First-principles data

Task: estimate the HSE06 result for a pair made of Hf substituting for Zr and Ta substituting for Zr in m-ZrO2 (charge 0, spin 1/2, about C1 symmetry, nucleus: O with 1 Ta at 2.15 Å and 3 Zr at 2.18 to 2.29 Å, 2.15 Å from the atom with the most spin).
Answer: oxygen-17 hyperfine interaction tensor eigenvalue closest to zero 5.39 MHz, intermediate-magnitude principal value of the ¹⁷O hyperfine tensor 6.17 MHz, ¹⁷O HFC principal value Aii (greatest in magnitude) -6.72 MHz and A_iso^core(¹⁷O) 1.81 MHz

Q: What does HSE06 give for a pair made of Ti substituting for Hf and interstitial O in HfO2 (Pca21, #29) (charge +1, spin 1/2, about C1 symmetry, nucleus: O with 3 Hf at 2.06 to 2.14 Å, 2.59 Å from the atom with the most spin) (remark: this charge is never the stable one; the electron may be partly the host's own)?
A: The oxygen-17 hyperfine interaction tensor eigenvalue closest to zero is -1.55 MHz, the intermediate-magnitude principal value of the ¹⁷O hyperfine tensor is -1.64 MHz, the ¹⁷O HFC principal value Aii (greatest in magnitude) is -12.7 MHz and the A_iso^core(¹⁷O) is 2.84 MHz.